Compound  Case  Theory  Remark  Result
oxygen adatom on a free-standing trigonal-prismatic (2H) WTe2 monolayer  -  rev-vdW-DF2  the same atoms are lower as another defect; not checked against measurements  binding energy of the free neutral atom to the sheet (positive if bound) 3.08 eV
Si dangling bond (backed by three N) near the interface of SiO2 on Si3N4 (model 2)  within non-crystalline Si3N4, 2.3 Å from interface no. 1  HSE  one site in one model  total spin magnetisation in charge state 0 1 Bohr magnetons; nearest-neighbour distance of the Si atom (Si–N), q = 0 1.714 Å; intrinsic atomic orbital charge, Si atom, q = 0 1.12 e; Hirshfeld spin moment of the Si atom carrying the most spin, charge state 0 0.63 Bohr magnetons